{"formula": "tetragonal ZrTi₂Ga₄", "sg": "I4/mmm", "xc": "isotropic Eliashberg theory in r2SCAN", "superconducting critical temperature T_c (isotropic Migdal–Eliashberg, r2SCAN) [K]": 0.6}
{"formula": "ZrMoN", "sg": "P4/nmm", "xc": "isotropic Eliashberg theory in r2SCAN", "superconducting critical temperature T_c (isotropic Migdal–Eliashberg, r2SCAN) [K]": 1.6}
{"formula": "tetragonal YCoGa₃Ge", "sg": "I4mm", "xc": "isotropic Eliashberg theory in r2SCAN", "superconducting critical temperature T_c (isotropic Migdal–Eliashberg, r2SCAN) [K]": 0.0}